Calculated properties

NbSeTe in P3m1, +1.5% biaxial strain in the (0001) plane / PBE+D3(BJ) / lattice constant a: 3.565 Å / lattice constant c: 25.30 Å / density: 7.141 g/cm³ / mean distance to the nearest neighbour: 2.680 Å / shortest distance from Nb to its first shell of neighbours: 2.597 Å / longest distance from Nb to its first shell of neighbours: 2.802 Å